Crystal	System	Method	Remark	Infrared intensity (per cell, summed over both in-plane directions) [km/mol]
α-cristobalite SiO₂(101) surface with 4.9 single silanol groups per nm²	band of the O-H stretch of hydrogen-bonded OH bonded to Si (one mode per cell) at the reacting site after the step O-H* + HfCp(NMe2)3 → O-Hf(NMe2)3* + CpH, 1.6 nm² cell	DFT (PBEsol)	not checked against measurements; the product may have lower forms; rough, from few k-points	2500